Simulation summary

## Sc$_6$GeS$_3$ (space group C2/m)
r²SCAN results
volumetric mass density: 3.52 g cm⁻³
formation energy with respect to competing phases: 97 meV per atom
cohesive energy: 5.11 eV/atom
density of states at the Fermi energy: 0.63 per eV per atom

## Ta$_2$Al$_2$C (space group P$\bar{3}$m1)
r²SCAN results
volumetric mass density: 9.52 g cm⁻³
formation energy with respect to competing phases: 181 meV per atom
cohesive energy: 6.50 eV/atom
density of states at the Fermi energy: 0.58 per eV per atom

## ZnSnP$_4$O$_{12}$ (space group P2$_1$/c), no spin
r²SCAN results
volumetric mass density: 3.48 g cm⁻³
cohesive energy: 5.02 eV/atom

## CaBi$_2$Te$_4$ (space group R$\bar{3}$m)
r2SCAN+rVV10 results
volumetric mass density: 6.65 g cm⁻³
formation energy with respect to competing phases: 24 meV per atom
cohesive energy: 3.17 eV/atom

## SrBiVO$_5$ (space group Pbca)
r2SCAN+U results
volumetric mass density: 5.52 g cm⁻³
formation energy with respect to competing phases: 9 meV per atom

## Na$_4$TeO$_5$ (space group P$\bar{1}$)
r²SCAN results
volumetric mass density: 4.10 g cm⁻³
formation energy with respect to competing phases: -80 meV per atom
cohesive energy: 3.78 eV/atom

## ScGeTe3 (space group R-3)
r2SCAN+rVV10 results
volumetric mass density: 5.36 g cm⁻³
formation energy with respect to competing phases: -24 meV per atom
cohesive energy: 3.93 eV/atom

## TiNb$_7$ (space group I4/mmm)
LDA results
volumetric mass density: 8.55 g cm⁻³
formation energy with respect to competing phases: 15 meV per atom
density of states at the Fermi energy: 1.58 per eV per atom

## V$_3$W$_6$Mo$_2$ (space group C2/m)
r²SCAN results
volumetric mass density: 14.45 g cm⁻³
formation energy with respect to competing phases: 14 meV per atom
cohesive energy: 6.73 eV/atom
density of states at the Fermi energy: 0.42 per eV per atom

## Ca$_3$Ga$_2$N$_4$ (space group C2/c)
r2SCAN+rVV10 results
volumetric mass density: 4.31 g cm⁻³
formation energy with respect to competing phases: -46 meV per atom
cohesive energy: 4.54 eV/atom
experiment: density 4.211 g/cm³ (α, monoclinic, X-ray density)

## V$_8$Ga (space group C2/m)
r²SCAN results
volumetric mass density: 6.46 g cm⁻³
formation energy with respect to competing phases: 40 meV per atom
cohesive energy: 4.56 eV/atom
density of states at the Fermi energy: 1.01 per eV per atom

## Ca$_3$Se$_2$Cl$_2$ (space group R$\bar{3}$m)
r2SCAN+rVV10 results
volumetric mass density: 3.15 g cm⁻³
formation energy with respect to competing phases: 14 meV per atom
cohesive energy: 4.62 eV/atom

## Ti$_{15}$VN$_8$ (space group Imm2)
r²SCAN results
volumetric mass density: 5.02 g cm⁻³
formation energy with respect to competing phases: 15 meV per atom
cohesive energy: 6.15 eV/atom
density of states at the Fermi energy: 0.45 per eV per atom

## YSc5N5 (space group Cm)
r²SCAN results
volumetric mass density: 4.39 g cm⁻³
cohesive energy: 6.31 eV/atom
density of states at the Fermi energy: 0.21 per eV per atom

## Ag₂CdGeSeS₃ (space group Cm)
r²SCAN results
volumetric mass density: 5.03 g cm⁻³
formation energy with respect to competing phases: 15 meV per atom
cohesive energy: 3.17 eV/atom

## Sr7Cu8ZnO16 (space group Cm)
HSE06 results
volumetric mass density: 5.72 g cm⁻³
formation energy with respect to competing phases: 78 meV per atom